r²SCAN run on Co₄Si₃ in #4 finished: ΔE_f = -0.4 eV/atom
r²SCAN run on ScTa6Ge in P4/nmm finished: ΔE_f = -0.2 eV/atom
r²SCAN run on VCu2Zn in Pmma finished: ΔE_f = 0.0 eV/atom
HSE06 run on ordered MnGa₀.₅Al₀.₅As₂O₈ in #2 finished: ΔE_f = -1.7 eV/atom